DFT results

DFT (r2SCAN) run on RbNaV2O6 in C2/c, No. 15 finished: closest V–O contact distance = 1.64 angstrom, closest Na–O contact distance = 2.37 angstrom, closest Rb–O contact distance = 2.81 angstrom
DFT (r2SCAN) run on LiRh2Si2 in P4/mbm finished: closest Rh–Si contact distance = 2.45 angstrom, closest Li–Si contact distance = 2.68 angstrom
DFT (r2SCAN) run on Nb2Mn3Pt in R-3m finished: nearest-neighbour Mn–Mn distance = 2.52 angstrom, closest Mn–Pt contact distance = 2.54 angstrom, closest Nb–Mn contact distance = 2.96 angstrom
r2SCAN+U run on MnRhGeO6 in P4_2nm, No. 102 finished: closest Ge–O contact distance = 1.88 angstrom, closest Mn–O contact distance = 1.89 angstrom, closest Rh–O contact distance = 1.95 angstrom
r2SCAN+rVV10 run on Li2BaSb2 in I4/mmm, No. 139 finished: closest Li–Sb contact distance = 2.82 angstrom, closest Ba–Sb contact distance = 3.68 angstrom
DFT (r2SCAN) run on Cs3Bi(AsO4)2 in P-3m1 finished: closest As–O contact distance = 1.66 angstrom, closest Bi–O contact distance = 2.34 angstrom, closest Cs–O contact distance = 2.87 angstrom
DFT (r2SCAN) run on Ta3Nb4W4 in C2/m, No. 12 finished: closest Nb–W contact distance = 2.75 angstrom, closest Ta–W contact distance = 2.78 angstrom, nearest-neighbour Ta–Ta distance = 2.82 angstrom
r2SCAN+U run on Cs2ThPu3O12 in R-3, No. 148 finished: closest Pu–O contact distance = 1.92 angstrom, closest Th–O contact distance = 2.30 angstrom, closest Cs–O contact distance = 3.34 angstrom
DFT (r2SCAN) run on Y6AgS4 in Cmcm, No. 63 finished: closest Y–S contact distance = 2.73 angstrom, closest Ag–Y contact distance = 2.99 angstrom
r2SCAN+rVV10 run on Rb2BiTe2 in Cmc2_1, No. 36 finished: closest Bi–Te contact distance = 3.11 angstrom, closest Rb–Te contact distance = 3.56 angstrom
DFT (r2SCAN) run on La2Y3S4 in C2/m finished: closest Y–S contact distance = 2.73 angstrom, closest La–S contact distance = 2.89 angstrom
r2SCAN+rVV10 run on TlPaSe3 in R-3, No. 148 finished: closest Pa–Se contact distance = 2.76 angstrom, closest Tl–Se contact distance = 3.16 angstrom